Simulation summary

orthorhombic Zn4PdBa2Ge3 (No. 21), copper atom occupying a zinc lattice site (site 3 of 3), substitution level 1/12 by r2SCAN → substitution energy E_sub 0.4 eV
PtN2 (Pa-3), Ni substituting for Pt, 1 in 16 by r2SCAN → substitution energy E_sub 0.0 eV
orthorhombic AlCaB3O7 (No. 67), germanium atom occupying an aluminum lattice site, substitution level 1/4 by PET-OMat-S+D3(BJ) (machine-learned potential) → substitution energy E_sub 4.9 eV
rhombohedral Al6C3N2 (No. 166), fluorine atom occupying a nitrogen lattice site, substitution level 1/8 by HSE06 → substitution energy E_sub 0.2 eV
monoclinic ScAs3S6 (No. 11), oxygen atom occupying a sulfur lattice site (site 2 of 6), substitution level 1/24 by r2SCAN+D3(BJ) → substitution energy E_sub -1.0 eV
Sr4N2BrI (R-3m), O substituting for N, 1 in 8 by PBEsol → substitution energy E_sub -2.9 eV
hexagonal Ni3Mg2As (No. 194), indium atom occupying a magnesium lattice site, substitution level 1/12 by PBEsol → substitution energy E_sub 0.4 eV
tetragonal Co3Ru3Ta2 (No. 99), nickel atom occupying a cobalt lattice site (next to 4 Co, 4 Ru and 4 Ta), substitution level 1/12 by HSE06 → substitution energy E_sub -0.9 eV